According to r2SCAN molecular dynamics, the recoil ejection of F from the surface of a-HfO2 dosed with 0.8 HF per nm², starting from the bare surface (kick along the outward normal to the F atom, which has 1 F-Hf bond to the surface and lies 0.21 Å below the highest atom, 1.19 nm² cell at 0 K, one trajectory after a recoil of 7.94 eV) (remark: the fragment may still share charge with the slab where its flight was stopped; a learned potential made the glass) has a maximum restoring force on the F atom of 3.58 eV/Å, an upward displacement of the F atom at maximum force of 0.54 Å, a polar ejection angle θ as the F clears the surface of 7 deg, an E_∥ of F as it clears the surface of 0.04 eV, an E_k(slab) when the F gets clear of the surface of 0.20 eV and a maximum atomic displacement in the slab as the F atom clears the surface of 0.24 Å.